With HSE06 on r2SCAN geometries, we obtain for a Zn atom (neighbours O at 2.00, 2.01, 2.05, 2.07 and 2.30 Å; H at 1.75 Å; nearest metal Ga at 2.99 Å; 1.75 Å from the defect) at interstitial H (charge 0; as H on metal; nearest metals Zn at 1.7 Å, Ga at 2.1 Å, Ga at 2.6 Å, Ga at 2.7 Å and Ga at 3.1 Å) in amorphous InGaZnO_x (In/Ga/Zn molar ratio 1/4/1) (remark: a learned potential made the glass; this form is never the stable one in HSE06) a s-orbital spin population in the atom's PAW sphere of 0.001 electrons, a p-electron spin moment of the atom within its PAW sphere of 0.015 electrons and a spin-up minus spin-down d occupation in the atom's PAW sphere of 0.060 electrons. Calculations on a Zn atom (neighbours O at 1.90, 1.97, 2.03 and 2.08 Å; nearest metal Zn at 2.99 Å; 3.94 Å from the defect) at interstitial H (charge 0; as H on metal; nearest metals Zn at 1.7 Å, Zn at 1.8 Å, Zn at 1.9 Å, Zn at 2.8 Å and Zn at 3.5 Å) in a-Ga-Zn-O (cation ratio Ga:Zn = 1:2) with HSE06 on r2SCAN geometries (remark: a learned potential made the glass; the structure isn't a minimum in HSE06; this form is never the stable one in HSE06) yield a s-orbital spin population in the atom's PAW sphere of -0.002 electrons, a p-electron spin moment of the atom within its PAW sphere of 0.003 electrons and a spin-up minus spin-down d occupation in the atom's PAW sphere of 0.006 electrons.